First-principles data

Zr₃Al (Pm3̄m, no. 221), vacancy on the zirconium sublattice (V_Zr); RPBE + dilute-defect thermodynamics (remark: not checked against measurements); low-T effective defect formation energy, E_f^eff, for the on-stoichiometry crystal 1.94 eV
clean TiN(100) surface, ordered monolayer of the thiol C2H6S (R-SH → RS* + ½ H2, R = ethyl); BEEF-vdW on rev-vdW-DF2 geometries (remark: not checked against measurements; a small difference, which magnifies errors); differential reaction energy per molecule from 3.20 to 3.74 molecules/nm² (negative = favorable) -0.8 eV; differential reaction energy per molecule from 3.74 to 4.48 molecules/nm² (negative = favorable) -1.1 eV
gas-phase dissociative ionization e⁻ + IrCp(C2H4)(CO) → Ir(C2H4)(CO)⁺ + Cp + 2 e⁻; PBE0-D3(BJ)//ωB97X-D3(BJ) (remark: not checked against measurements); thermodynamic threshold energy at 0 K 11.81 eV
low-density amorphous structure of InGaZnO₄ at 4.75 grams per cubic centimetre, O atom (bonded to 2 In and 1 Ga at 1.84 to 2.20 Å), non-defective cell, melt-quench realization 7; r²SCAN (remark: such values missed their lab check; a learned potential made the glass); nuclear quadrupole coupling constant C_Q of ¹⁷O 4.88 MHz; quadrupolar asymmetry parameter η_Q 0.36
the fourth intermediate in the aqueous cleavage of the Si-N bond of Si(NH2)3-NHSi(CH3)3 (a cluster model of SiCN) by H3PO4, 3 further explicit waters, etchant at 1 mol/L, associative path; at this point: adduct; B3LYP-D4/C-PCM; distance between the central Si and the leaving N 1.741 Å; length of the new Si-O bond 1.668 Å; angle between the newly bound group and the leaving group at the reaction center 118 °
Ru (P6₃/mmc, no. 194), molybdenum as a solute on the (0001) face, (011̄9) vicinal slab, no reconstruction, alternating A/B steps, avg. terrace width 10.5 Å, step type: B (close-packed, triangular microfacet), coverage: 1 Mo per 8.1 Å of step, adatom site: terrace hcp; PBEsol; Mo site moment, m(Mo) 0.0 Bohr magnetons
solid In(C4H10NO)(Me)2 (C4H10NO has SMILES CNCCC[O-]), molecular crystal, space group P21, 2 formula units per primitive cell, hypothetical packing copied from the Ga analogue; r²SCAN-D4//rev-vdW-DF2 (remark: the same calculation in rev-vdW-DF2 missed its lab check on differences between like compounds; melting and decomposition are ignored; this method overstates metal-organics' vapor pressures, on average over tenfold; the real compound may be bridged, and far less volatile; a very soft mode may overstate the entropy and pressure); log₁₀(P_sat/Pa) at 25 °C -2.9; log₁₀(P_sat/Pa) at 100 °C 1.0; log₁₀(P_sat/Pa) at 150 °C 2.8; log₁₀(P_sat/Pa) at 200 °C 4.3; equilibrium sublimation temperature at p = 1 Torr 402 K
Al(CH₃)₃Cl on Al/Ni-terminated NiAl(110); optB88-vdW//rev-vdW-DF2 (remark: the same calculation in rev-vdW-DF2 missed its lab check); ΔE_f [Al(s), CH₄(g), HCl(g), H₂(g) reference] -0.06 eV